Simulation summary

[DFT-HSE06] near-interface O interstitial in the o-HfO2(100)/a-SiO2 stack, 0.1 Å into the orthorhombic HfO2 from interface 1, bonded to 4 Hf at charge +1, bonded to 3 Hf at charge -2 (remark: one site in one model; the defect moves or rebonds away from this site; this method missed its lab check; includes rebonding): optical charge transition level from +1 to 0 with respect to the VBM of orthorhombic-phase HfO2, positive upward = 3.41 eV, lattice relaxation energy following the vertical +1 → 0 transition = 1.76 eV, mass-weighted atomic displacement on charge capture or emission, ΔQ (+1/0) = 6.3 amu^½ Å
[r²SCAN on r²SCAN+rVV10 geometries] β-Si3N4(0001) (6.0 NH2/nm², 6.0 NH/nm²), adsorbed product of the step N-SiH2(NEt2)* + NH2 → N-SiH(NH2)(NEt2)* + H (earlier: SiH2(NEt2)2 binds at N-H and loses NEt2 as HNEt2), coverage 0.67 per nm² (remark: the product may have lower forms): E_vac(with adsorbate) − E_vac(without adsorbate) = 0.05 eV
[DFT-r2SCAN] amorphous indium-zinc oxide (5:1 In:Zn), O atom (neighbours In at 2.18 Å (which has 6 O), In at 2.19 Å (5 O), In at 2.21 Å (5 O), In at 2.36 Å (5 O); 3.35 Å from the defect) at an O vacancy holding one H (charge +1; as H on metal; the missing O was bonded to 1 In and 2 Zn; nearest metals Zn at 1.8 Å, Zn at 1.9 Å, In at 2.0 Å, In at 3.2 Å and In at 3.7 Å) (remark: such values missed their lab check; a learned potential made the glass; the sign means little, as η is near 1): NQCC C_Q for ¹⁷O = 1.89 MHz, asymmetry parameter of the nuclear quadrupole interaction = 0.96
[r²SCAN with semicore states] amorphous indium-gallium oxide (1:5 In:Ga), O atom (bonded to 3 Ga at 1.86 to 2.13 Å), defect-free, quenched sample 3 (remark: such values missed their lab check; a learned potential made the glass): NQCC C_Q for ¹⁷O = 5.74 MHz